DFT results

Crystal	Symmetry	Case	Functional	Remark	Result
a Ga vacancy near the interface of HfO2 on GaN(0001)	-	3.5 Å into the GaN from interface 1, the Ga face, (0001), of GaN against HfO2, at a site bonded to 4 N	HSE	one site in one model; includes a wider rearrangement of the stack; a broken-symmetry spin state; this method missed its lab check	U_eff (q = 0) -0.85 eV
titanium(IV) oxide (TiO₂)	I4₁/amd	(110) cleavage, anatase structure, cut between atomic planes 1.34 Å apart, with Ti and O outermost on both sides	r²SCAN	on a k-mesh that may miss the band edges	calculated band gap at a rigid opening of 1.05 Å 1.95 eV; calculated band gap at a rigid opening of 1.4 Å 1.89 eV; calculated band gap at a rigid opening of 1.9 Å 1.84 eV; calculated band gap at a rigid opening of 2.6 Å 1.81 eV; calculated band gap at a rigid opening of 3.6 Å 1.79 eV